Calculations on migration of the In_{Nb}–V_{Nb} pair in cubic Nb (columbium) in Im-3m, No. 229 (path: the lowest for long-range travel) with DFT (PBEsol) (remark: a rival form or path lies close; this method missed its lab check) yield a migration volume (positive if pressure raises the barrier) of 0.1 Å³. With HSE06 hybrid DFT, we obtain for migration of the Ag interstitial in wurtzite beryllium monoxide (path: the lowest for long-range travel within one plane, charge 0) (remark: a rival form or path lies close; not checked against measurements) a migration volume (positive if pressure raises the barrier) of 3.4 Å³. Calculations on migration of the Zn_{Ag}–V_{Ag} pair in fcc metallic silver (path: the lowest for long-range travel) with DFT (PBEsol) (remark: a rival form or path lies close; this method missed its lab check) yield a migration volume (positive if pressure raises the barrier) of 2.2 Å³, a slope of the migration barrier with tensile biaxial strain in the (111) plane (minimum over orientations) of -24 meV/%, a slope of the migration barrier with tensile biaxial strain in the (111) plane (maximum over orientations) of -1 meV/%, a slope of the migration barrier with tensile strain under uniaxial stress along [100] (minimum over orientations) of -48 meV/% and a slope of the migration barrier with tensile strain under uniaxial stress along [100] (maximum over orientations) of 20 meV/%. Calculations on migration of the Co interstitial in zircon-type hafnium(IV) silicate (path: the lowest for long-range travel along one line, charge 0) with DD-r²SCAN (remark: a rival form or path lies close; not checked against measurements) yield a migration volume (positive if pressure raises the barrier) of 0.7 Å³. With r2SCAN meta-GGA, we obtain for migration of the P interstitial in rhombohedral perovskite lanthanum aluminium oxide (path: the lowest for long-range travel, charge -1) (remark: rough, as the host's stress is far from linear; depends on the cell's size; a rival form or path lies close; not checked against measurements) a migration volume (positive if pressure raises the barrier) of 6.1 Å³, a slope of the migration barrier with tensile biaxial strain in the (001) plane of -121 meV/%, a slope of the migration barrier with tensile strain under uniaxial stress along [100] (minimum over orientations) of -65 meV/% and a slope of the migration barrier with tensile strain under uniaxial stress along [100] (maximum over orientations) of -7 meV/%. Calculations on migration of the Sn_{Al}–V_{Al} pair in cubic aluminium arsenide (path: the lowest for long-range travel, charge -2) with r2SCAN meta-GGA (remark: a rival form or path lies close; not checked against measurements) yield a migration volume (positive if pressure raises the barrier) of -1.9 Å³, a slope of the migration barrier with tensile biaxial strain in the (001) plane (minimum over orientations) of -62 meV/%, a slope of the migration barrier with tensile biaxial strain in the (001) plane (maximum over orientations) of 107 meV/%, a slope of the migration barrier with tensile strain under uniaxial stress along [110] (minimum over orientations) of -33 meV/% and a slope of the migration barrier with tensile strain under uniaxial stress along [110] (maximum over orientations) of 70 meV/%. Calculations on migration of the Pd interstitial in cubic scandium sesquioxide (path: the lowest for long-range travel, charge 0) with r2SCAN meta-GGA (remark: a rival form or path lies close; not checked against measurements) yield a migration volume (positive if pressure raises the barrier) of 4.1 Å³, a slope of the migration barrier with tensile biaxial strain in the (001) plane (minimum over orientations) of -78 meV/%, a slope of the migration barrier with tensile biaxial strain in the (001) plane (maximum over orientations) of -20 meV/%, a slope of the migration barrier with tensile strain under uniaxial stress along [110] (minimum over orientations) of -129 meV/% and a slope of the migration barrier with tensile strain under uniaxial stress along [110] (maximum over orientations) of 70 meV/%. With HSE06 hybrid DFT, we obtain for Hf migration by the interstitial mechanism in zinc-blende InP in F-43m (path: the lowest for long-range travel, charge +4) (remark: the same calculation in r2SCAN missed its lab check) a migration volume (positive if pressure raises the barrier) of 2.1 Å³, a slope of the migration barrier with tensile biaxial strain in the (001) plane of -8 meV/%, a slope of the migration barrier with tensile strain under uniaxial stress along [110] (minimum over orientations) of -29 meV/% and a slope of the migration barrier with tensile strain under uniaxial stress along [110] (maximum over orientations) of 20 meV/%.